Computed values

Task: estimate the HSE06 result for interstitial Co (Co_i) in a-Ti0.3333O0.6667 (remark: this method failed its lab check; a learned potential made the glass; the carrier often lies away from the defect).
Answer: site-to-site standard deviation of the ε(+4/+3) transition level relative to the valence band maximum 0.32 eV and site-to-site standard deviation of the ε(+4/+2) transition level relative to the valence band maximum 0.13 eV

Task: estimate the r²SCAN result for orthorhombic NiPt5Cu6 (Immm).
Answer: Curie transition temperature 70 K, mean-field estimate of the ordering temperature 75 K, paramagnetic Curie temperature θ_p 75 K and magnon bandwidth W 48 meV

Task: estimate the r2SCAN + SOC result for Hf2ZrMn (Cmcm).
Answer: m_L(Hf) with spins along the c direction -0.010 Bohr magnetons, m_L(Zr) with spins along the c direction -0.015 Bohr magnetons, m_orb(Hf) for M ∥ a -0.008 Bohr magnetons and m_orb(Zr) for M ∥ a -0.020 Bohr magnetons

Q: What does r²SCAN give for tetragonal BaAuAlGe2 (I4mm)?
A: The main component V_zz of the EFG tensor at Au is -7.25 ×10²¹ V/m² and the gold electric field gradient (EFG) asymmetry parameter is 0.00.

Q: What does r²SCAN give for orthorhombic Ca2AuGeSi2 (Fmmm)?
A: The main component V_zz of the EFG tensor at Si is 1.69 ×10²¹ V/m² and the silicon electric field gradient (EFG) asymmetry parameter is 0.74.

Q: What does r2SCAN+rVV10 give for a-Te88In12?
A: The formation energy is -0.013 eV per atom.

Task: estimate the r²SCAN result for monoclinic Re3P4 (C2/m).
Answer: lowest unscreened intraband plasma energy over electric-field directions 2.38 eV

Task: estimate the r2SCAN + SOC result for tetragonal YNi10Si2 (P4/nmm).
Answer: magnetic anisotropy energy density -0.20 MJ/m³

Task: estimate the r2SCAN+U result for CrV2O6 (P-1).
Answer: depth of the opposite-spin VBM below the overall VBM 1.56 eV and energy of the other spin channel's band edge above the conduction band minimum 0.23 eV

Q: What does r2SCAN with HSE06 band edges give for substitutional Mg on the La site (Mg_La) in monoclinic Ba2LaNbO6 (C2/m) (under the most favorable growth conditions for the defect)?
A: The formation energy with the Fermi level at midgap is 0.79 eV.

Q: What does r²SCAN give for KMg4Mn6O15 (Im-3m)?
A: The Curie transition temperature is 349 K, the mean-field estimate of the ordering temperature is 603 K and the paramagnetic Curie temperature θ_p is 603 K.

Q: What does r2SCAN + SOC give for NbMo3Fe8 (P3m1)?
A: The magnetic anisotropy energy density is -0.24 MJ/m³ and the magnetic anisotropy ΔE is -0.030 meV per magnetic atom.